Computed values

[r²SCAN+rVV10] Ti₂CBi (Pmmn, no. 59): mean Bader charge (Ti) = 1.43 e, mean Bader charge (C) = -2.09 e, mean Bader charge (Bi) = -0.76 e
[r²SCAN+U] SrTiF₅ (C2/c, no. 15) (remark: elastically unstable): elastic constant (C11) = 88.8 GPa, elastic constant (C12) = 7.6 GPa, elastic constant (C13) = 61.5 GPa, elastic constant (C22) = 127 GPa, elastic constant (C23) = 26.2 GPa, elastic constant (C33) = 148 GPa
[DFT-r2SCAN] Na2SnGe2O6(OH)2 (P-1): distance to the next valence band = 0.15 eV
[DFT-r2SCAN] YGaSn (I4₁md, no. 109): plasma frequency = 4.13 eV, rms Fermi velocity = 6.16 ×10⁵ m/s, resistivity times mean free path = 18.8 ×10⁻¹⁶ Ω m², lowest plasma frequency = 3.94 eV, highest plasma frequency = 4.49 eV, resistivity times mean free path along best axis = 17.1 ×10⁻¹⁶ Ω m²